[PBE+D3(BJ)] ordered GaSe0.5S0.5 in No. 160: a-axis lattice constant = 3.696 Å, unit cell dimension c = 23.50 Å, ρ_calc = 4.488 g/cm^3, average nearest-neighbour interatomic distance = 2.419 Å
[DFT (r2SCAN)] defect chalcopyrite HgGa2Se4, +2% biaxial strain in the (001) plane: a-axis lattice constant = 5.928 Å, unit cell dimension c = 10.60 Å, ρ_calc = 5.851 g/cm^3, average nearest-neighbour interatomic distance = 2.465 Å, minimum distance from Ga to its nearest neighbors = 2.426 Å, first-shell Ga bond distance (max.) = 2.429 Å; vs experiment: unstrained HgGa2Se4 (defect chalcopyrite, I-4): a = 5.715, c = 10.78 Å (298 K); unstrained HgGa2Se4 (tetragonal, I-4): density = 6.185 g/cm³ (X-ray density)